DFT results

| Compound | Case | Theory | Remark | Energy of the transition state relative to the gas-phase reactant [eV] |
|---|---|---|---|---|
| reaction Rh(acac)3* → Rh(acac)2* + acac* on Rh(111) precovered with 3.8 NH per nm² | 1.57 nm² cell, acac: acetylacetonate | rev-vdW-DF2 | this method missed its lab check on clean surfaces' barriers; any barrier to entering the layer is left out; only an estimate, as no saddle converged | -0.18 |
| the reaction MoCl5* → MoCl4* + Cl* on Mo(110) precovered with 6.2 O per nm² | 1.12 nm² cell | r²SCAN+rVV10//rev-vdW-DF2 | the same calculation in rev-vdW-DF2 missed its lab check on clean surfaces' barriers; the saddle has no imaginary mode on a rigid slab; the layer rearranges into a higher form than its reference, and a lower one may exist | -5.79 |